First-principles data

AgCuAl₂ (Cm, #8) by SevenNet-0 (machine-learned potential) -> shear modulus (Hill average) 17.98 GPa, Young's modulus (Hill average) 51.15 GPa, Poisson's ratio (Hill average) 0.423, longitudinal speed of sound in a polycrystal 4.671 km/s, transverse speed of sound in a polycrystal 1.708 km/s, elastic Debye temperature 233.2 K
Sr2NBr (R3m) by PET-OMat-S (machine-learned potential) -> shear modulus (Hill average) 23.97 GPa, Young's modulus (Hill average) 60.45 GPa, elastic constant C11 81.77 GPa, elastic constant C12 27.33 GPa, elastic constant C13 17.99 GPa, elastic constant C33 89.42 GPa
CaY2TiO6 (R3) by MACE-MPA-0 (machine-learned potential) -> shear modulus (Hill average) 56.76 GPa, Young's modulus (Hill average) 147.5 GPa, elastic constant C11 234.0 GPa, elastic constant C12 115.8 GPa, elastic constant C13 70.15 GPa, elastic constant C33 160.7 GPa
TiNb₂Mo₅ (I4/mmm, #139) by PET-OMAD-S (machine-learned potential) -> shear modulus (Hill average) 58.33 GPa, Young's modulus (Hill average) 160.0 GPa, elastic constant C11 329.5 GPa, elastic constant C12 147.3 GPa, elastic constant C13 146.7 GPa, elastic constant C33 330.8 GPa
Ag₂HfSe₃ (Imm2, #44) by rev-vdW-DF2 -> shear modulus (Hill average) 6.83 GPa, Young's modulus (Hill average) 19.54 GPa, Poisson's ratio (Hill average) 0.429, longitudinal speed of sound in a polycrystal 2.967 km/s, transverse speed of sound in a polycrystal 1.044 km/s
Mg₂Sn₂Se₃Te (Cm, #8) by PET-OMAD-S (machine-learned potential) -> shear modulus (Hill average) 26.30 GPa, Young's modulus (Hill average) 67.13 GPa, Poisson's ratio (Hill average) 0.276, longitudinal speed of sound in a polycrystal 3.939 km/s, transverse speed of sound in a polycrystal 2.191 km/s, elastic Debye temperature 249.6 K
In₇P₂Sb₅ (R3m, #160) by GGA-PBEsol -> shear modulus (Hill average) 21.57 GPa, Young's modulus (Hill average) 56.12 GPa, elastic constant C11 78.53 GPa, elastic constant C12 33.67 GPa, elastic constant C13 27.42 GPa, elastic constant C33 89.07 GPa
MgLu₂HfO₆ (R-3, #148) by PET-OMAD-S+D3(BJ) (machine-learned potential) -> shear modulus (Hill average) 89.33 GPa, Young's modulus (Hill average) 224.1 GPa, elastic constant C11 309.9 GPa, elastic constant C12 137.9 GPa, elastic constant C13 54.03 GPa, elastic constant C33 274.8 GPa
Ca2Au3Ga (Pmm2) by PET-OMAD-S (machine-learned potential) -> shear modulus (Hill average) 23.43 GPa, Young's modulus (Hill average) 62.39 GPa, Poisson's ratio (Hill average) 0.331, longitudinal speed of sound in a polycrystal 3.122 km/s, transverse speed of sound in a polycrystal 1.568 km/s, elastic Debye temperature 188.2 K
Ta₂FeCoNi₄ (Cmmm, #65) by PET-OMat-S (machine-learned potential) -> shear modulus (Hill average) 92.83 GPa, Young's modulus (Hill average) 240.0 GPa, highest zone-centre vibration of the computed cell 254.3 cm⁻¹, energy of mixing from TaCoNi2 and TaFeNi2 in the I4/mmm structure 4.283 meV/atom, Poisson's ratio (Hill average) 0.293, longitudinal speed of sound in a polycrystal 5.146 km/s
Hf₄AuGeN₂ (P-6m2, #187) by MACE-MPA-0 (machine-learned potential) -> shear modulus (Hill average) 57.67 GPa, Young's modulus (Hill average) 153.3 GPa, elastic constant C11 208.6 GPa, elastic constant C12 96.04 GPa, elastic constant C13 128.4 GPa, elastic constant C33 239.6 GPa
MgHg₄S₃Te₂ (R3m, #160) by MACE-MPA-0 (machine-learned potential) -> shear modulus (Hill average) 13.91 GPa, Young's modulus (Hill average) 37.43 GPa, elastic constant C11 62.20 GPa, elastic constant C12 34.57 GPa, elastic constant C13 25.33 GPa, elastic constant C33 68.77 GPa
FeCu₂Ga₄ (I4/mmm, #139) by PET-OMat-S (machine-learned potential) -> shear modulus (Hill average) 43.60 GPa, Young's modulus (Hill average) 115.0 GPa, elastic constant C11 182.2 GPa, elastic constant C12 35.66 GPa, elastic constant C13 91.14 GPa, elastic constant C33 159.1 GPa
CaZn₃Bi₂N₆ (P1, #1) by PET-OMAD-S (machine-learned potential) -> shear modulus (Hill average) 44.10 GPa, Young's modulus (Hill average) 117.3 GPa, highest zone-centre vibration of the computed cell 623.8 cm⁻¹, Poisson's ratio (Hill average) 0.330, longitudinal speed of sound in a polycrystal 4.984 km/s, transverse speed of sound in a polycrystal 2.511 km/s
GaIn₄BAs₆ (Cm, #8) by PET-OMat-S+D3(BJ) (machine-learned potential) -> shear modulus (Hill average) 27.55 GPa, Young's modulus (Hill average) 71.78 GPa, highest zone-centre vibration of the computed cell 565.9 cm⁻¹, Poisson's ratio (Hill average) 0.303, Vickers hardness (empirical estimate) 4.159 GPa, longitudinal speed of sound in a polycrystal 4.197 km/s
NaZnSb (F-43m) by BEEF-vdW -> shear modulus (Hill average) 10.79 GPa, Young's modulus (Hill average) 28.99 GPa, elastic constant C11 53.06 GPa, elastic constant C12 19.90 GPa, elastic constant C44 8.03 GPa, Poisson's ratio (Hill average) 0.344
CsMgCuSe₂ (Cmme, #67) by MACE-MPA-0 (machine-learned potential) -> shear modulus (Hill average) 8.25 GPa, Young's modulus (Hill average) 20.93 GPa, Poisson's ratio (Hill average) 0.269, longitudinal speed of sound in a polycrystal 2.521 km/s, transverse speed of sound in a polycrystal 1.417 km/s, elastic Debye temperature 150.0 K
Sc₃Ru₂Pt (Cmmm, #65) by PET-OMat-S (machine-learned potential) -> shear modulus (Hill average) 61.36 GPa, Young's modulus (Hill average) 161.2 GPa, Poisson's ratio (Hill average) 0.314, longitudinal speed of sound in a polycrystal 5.088 km/s, transverse speed of sound in a polycrystal 2.652 km/s, elastic Debye temperature 344.4 K
HfPb₂GeO₈ (Cmm2, #35) by PET-OMAD-S (machine-learned potential) -> shear modulus (Hill average) 71.27 GPa, Young's modulus (Hill average) 187.7 GPa, Poisson's ratio (Hill average) 0.317, longitudinal speed of sound in a polycrystal 5.485 km/s, transverse speed of sound in a polycrystal 2.842 km/s, elastic Debye temperature 408.7 K
FeCo₄Zn₃ (P4/mmm, #123) by MACE-MPA-0 (machine-learned potential) -> shear modulus (Hill average) 69.81 GPa, Young's modulus (Hill average) 183.4 GPa, elastic constant C11 213.6 GPa, elastic constant C12 143.8 GPa, elastic constant C13 143.0 GPa, elastic constant C33 193.2 GPa
Pt₄Cu (I4/mmm, #139) by EAM (force field) -> shear modulus (Hill average) 66.23 GPa, Young's modulus (Hill average) 182.2 GPa, elastic constant C11 355.0 GPa, elastic constant C12 190.1 GPa, elastic constant C13 214.1 GPa, elastic constant C33 265.6 GPa
Tl2Te5 (I4/m) by GGA-PBEsol -> shear modulus (Hill average) 7.49 GPa, Young's modulus (Hill average) 19.89 GPa, elastic constant C11 39.00 GPa, elastic constant C12 6.53 GPa, elastic constant C13 9.63 GPa, elastic constant C33 44.19 GPa
CsLiSe (P-6m2) by GGA-PBEsol -> shear modulus (Hill average) 13.97 GPa, Young's modulus (Hill average) 34.71 GPa, elastic constant C11 44.31 GPa, elastic constant C12 15.59 GPa, elastic constant C13 9.96 GPa
SrMgZn₂Al₂ (P-3m1, #164) by MACE-MPA-0 (machine-learned potential) -> shear modulus (Hill average) 28.63 GPa, Young's modulus (Hill average) 72.01 GPa, elastic constant C11 103.4 GPa, elastic constant C12 33.90 GPa, elastic constant C13 25.88 GPa, elastic constant C33 74.60 GPa